First-principles data

## tetragonal Ba2TaSnO6 (space group P4/mmm), Bi_Ta, 1 of 4 replaced
AM05 results
remark: doubtful: it includes the strain energy of another functional's geometry
energy of substitution: 4.2 eV

## rhombohedral ordered Sn0.25Si0.75 (space group R3m), Co_Si (next to 3 Si and 1 Sn), 1 of 21 replaced
DFT-PBEsol results
energy of substitution: 1.4 eV

## monoclinic PtPdGeSi (space group P21/m), Sb_Ge, 1 of 8 replaced
DFT-PBEsol results
energy of substitution: 0.8 eV

## monoclinic ordered Ge0.3Si0.7 (space group C2), Sn_Ge (site 1 of 2), 1 of 9 replaced
PET-MAD-S 1.6 (machine-learned potential) results
energy of substitution: 0.5 eV

## cubic LiPdAl2 (space group Fm-3m), Ag_Li, 1 of 8 replaced
MACE-MPA-0 (machine-learned potential) results
energy of substitution: 1.0 eV

## W2Mo2S3Se5 (space group P3m1), Sc substituting for W (next to 6 Se), 1 in 6
PBE+D3(BJ) results
energy of substitution: -0.2 eV

## trigonal Se (space group P3121), Sb_Se, 1 of 27 replaced
DFT-PBEsol results
energy of substitution: 0.0 eV

## A15 V3Si, Mn_V, 1 of 24 replaced
DFT-PBEsol results
energy of substitution: -0.5 eV

## triclinic ordered Si1.25Ge1.75N4 (space group P1), C_N (site 10 of 16), 1 of 16 replaced
SevenNet-0 (machine-learned potential) results
energy of substitution: 2.8 eV

## hexagonal BaTiO3 (space group P63/mmc), Ni substituting for Ti (site 2 of 2), 1 in 6
DFT (r2SCAN) results
energy of substitution: 8.4 eV

## Föppl-structure LiO, F_O, 1 of 16 replaced
SevenNet-0 (machine-learned potential) results
energy of substitution: -2.4 eV

## rhombohedral VSiC2 (space group R3m), Fe_V, 1 of 7 replaced
PET-OMat-S (machine-learned potential) results
energy of substitution: 1.0 eV

## LiTi2O4 (space group Imm2), H substituting for O (site 3 of 4), 1 in 20
DFT (r2SCAN) results
energy of substitution: 5.3 eV

## monoclinic ordered Cd0.4Zn0.6Se0.6Te0.4 (space group Cm), S_Se (next to 4 Zn), 1 of 9 replaced
DFT-PBEsol results
energy of substitution: 0.0 eV

## rock-salt HfC, S_C, 1 of 27 replaced
DFT-PBEsol results
energy of substitution: -0.9 eV

## SiGe5C6 (space group P31m), B substituting for C (site 2 of 3), 1 in 18
DFT (r2SCAN) results
energy of substitution: 1.1 eV

## tetragonal Co3S4 (space group I41/amd), Zn_Co (4-fold site), 1 of 12 replaced
DFT-PBE results
energy of substitution: -0.2 eV

## Ti2AlC MAX phase (space group P63/mmc), Ga substituting for Al, 1 in 8
DFT-PBE results
energy of substitution: -0.2 eV

## M'-YTaO4 (space group P2/c), Zr substituting for Y, 1 in 4
PET-OMat-S (machine-learned potential) results
energy of substitution: 1.8 eV

## triclinic Bi4Sb2Te9 (space group P-1), Sc_Sb, 1 of 4 replaced
PET-MAD-S 1.6 (machine-learned potential) results
remark: doubtful: it includes the strain energy of another functional's geometry
energy of substitution: -3.1 eV

## Si5Ge4Sn (space group Imm2), S substituting for Ge (next to 4 Ge), 1 in 20
DFT (r2SCAN) results
energy of substitution: 1.6 eV

## hexagonal NaCdP (space group P63mc), Li_Cd, 1 of 8 replaced
DFT-PBEsol results
energy of substitution: 0.0 eV

## monoclinic ordered Ge0.375Si0.625 (space group Pm), P_Si (site 1 of 5), 1 of 20 replaced
MACE-MPA-0 (machine-learned potential) results
energy of substitution: -0.1 eV

## trigonal ordered In0.75Ga0.25Se0.75S0.25 (space group P3m1), Hg_Ga, 1 of 4 replaced
DFT (LDA) results
remark: doubtful: it includes the strain energy of another functional's geometry
energy of substitution: 1.1 eV

## monoclinic SnPtS2Se2 (space group Pm), Ga_Sn, 1 of 4 replaced
PET-MAD-S 1.6 (machine-learned potential) results
remark: doubtful: it includes the strain energy of another functional's geometry
energy of substitution: 0.2 eV

## La2Ti2O7 (space group Cmc21), Y substituting for La (12-fold site), 1 in 8
PET-OMat-S (machine-learned potential) results
energy of substitution: -0.1 eV

## hexagonal HfN (space group P63/mmc), F_N, (0001)-oriented, in-plane biaxial strain of -3%, 1 of 18 sites doped
SevenNet-0 (machine-learned potential) results
energy of substitution: 0.3 eV

## orthorhombic ordered Zr0.5Ti0.5Si (space group Pmn21), Al_Si (next to 2 Si, 3 Ti and 4 Zr), 1 of 16 replaced
PET-MAD-S 1.6 (machine-learned potential) results
energy of substitution: 0.8 eV

## CuCrS2 (space group R3m), Ni substituting for Cu, 1 in 7
SevenNet-l3i5 (machine-learned potential) results
energy of substitution: 0.2 eV

## Mo2S3Se (space group P3m1), As substituting for S (site 1 of 3), 1 in 12
PBE+D3(BJ) results
energy of substitution: 1.9 eV

## SnHfO4 (space group Cmmm), Si substituting for Hf, 1 in 4
PET-MAD-S 1.6 (machine-learned potential) results
energy of substitution: 4.0 eV

## wurtzite BP, Ge_P, 1 of 18 replaced
DFT (LDA) results
remark: doubtful: it includes the strain energy of another functional's geometry
energy of substitution: 2.1 eV